SevenNet-l3i5+D3(BJ) (machine-learned potential) gives rocksalt strontium selenide in Fm-3m a shear modulus (Hill average) of 22.64 GPa, a Young's modulus (Hill average) of 58.43 GPa, an elastic constant C11 of 100.3 GPa, an elastic constant C12 of 19.57 GPa, an elastic constant C44 of 15.06 GPa and a Poisson's ratio (Hill average) of 0.290. CHGNet 0.3.0 (machine-learned potential) predicts that C15 HfZn2 in Fd-3m has a shear modulus (Hill average) of 19.15 GPa, a Young's modulus (Hill average) of 53.44 GPa, an elastic constant C11 of 107.4 GPa, an elastic constant C12 of 73.55 GPa, an elastic constant C44 of 20.82 GPa and a Poisson's ratio (Hill average) of 0.395. MACE-MPA-0 (machine-learned potential) gives arsenic monosulfide in Fm-3m a shear modulus (Hill average) of 19.66 GPa, a Young's modulus (Hill average) of 54.25 GPa, an elastic constant C11 of 179.7 GPa, an elastic constant C12 of 23.12 GPa, an elastic constant C44 of 3.60 GPa and a Poisson's ratio (Hill average) of 0.380. PET-OMat-S (machine-learned potential) predicts that Co3Ni2Si10 in C2/m has a shear modulus (Hill average) of 53.84 GPa, a Young's modulus (Hill average) of 144.7 GPa, a Poisson's ratio (Hill average) of 0.344, a longitudinal speed of sound in a polycrystal of 6.777 km/s, a transverse speed of sound in a polycrystal of 3.304 km/s and an elastic Debye temperature of 471.1 K. DFT-PBEsol predicts that Li2SbNbO6 in P4/m has a shear modulus (Hill average) of 98.76 GPa, a Young's modulus (Hill average) of 244.2 GPa, an elastic constant C11 of 247.1 GPa, an elastic constant C12 of 122.2 GPa and an elastic constant C13 of 54.69 GPa. DFT-r2SCAN predicts that rock-salt MgSe in Fm-3m has a shear modulus (Hill average) of 46.96 GPa, a Young's modulus (Hill average) of 114.2 GPa, an elastic constant C11 of 126.0 GPa, an elastic constant C12 of 37.60 GPa and an elastic constant C44 of 48.90 GPa. GFN1-xTB (tight binding) gives In3PAs2 in P63mc a shear modulus (Hill average) of 17.47 GPa, a Young's modulus (Hill average) of 47.61 GPa, an elastic constant C11 of 82.02 GPa, an elastic constant C12 of 47.15 GPa, an elastic constant C13 of 39.69 GPa and an elastic constant C33 of 104.9 GPa. DFT-r2SCAN predicts that zinc-blende InP in F-43m has a shear modulus (Hill average) of 34.85 GPa, a Young's modulus (Hill average) of 89.15 GPa, an elastic constant C11 of 97.19 GPa, an elastic constant C12 of 52.34 GPa and an elastic constant C44 of 46.82 GPa. When InP (F-43m) is measured, the shear modulus is 34 GPa, the Young's modulus is 89 GPa, the C11 is 101.1 GPa (298 K), the C12 is 57.6 GPa (cubic ZnS structure) and the C44 is 45.6 GPa (298 K).